formula & functional & shortest bond from adsorbate Ru to surface Ru [Å] & Ru-Cl bond length within the adsorbate [Å] \\
\hline
adsorbed RuCl on Ru(0001) & rev-vdW-DF2 & 2.39 & 2.22 \\